First-principles data

| crystal | functional | remark | result |
|---|---|---|---|
| Si/Si0.71875Ge0.28125 on Si0.75Ge0.25(001) | HSE06 + SOC | - | band offset CBM(Si0.71875Ge0.28125) − CBM(Si) 0.229 eV; band offset VBM(Si) − VBM(Si0.71875Ge0.28125) -0.175 eV; theoretical E_g(Si) 0.961 eV; theoretical E_g(Si0.71875Ge0.28125) 1.016 eV |
| interface of Si0.0625Ge0.9375 with Zn0.3125Mg0.6875S0.875Te0.125 on a (110) Ge substrate | HSE06 + SOC | this method failed a lab check: barrier for electrons | band offset CBM(Zn0.3125Mg0.6875S0.875Te0.125) − CBM(Si0.0625Ge0.9375) 0.293 eV |